Simulation summary

- orthorhombic Ba3O9Ti2Zr [#38], fluorine atom occupying an oxygen lattice site (next to 1 Ti), 1 out of 18: PBEsol+DMFT long-time d-shell moment in the paramagnet (maximum over sites) 0.066 μ_B, largest instantaneous d-shell magnetic moment 1.105 μ_B
- orthorhombic B4Mn3 [#71], (100) surface, 5.8 Å thick layer: r2SCAN meta-GGA magnetic moment 1.3 μB/atom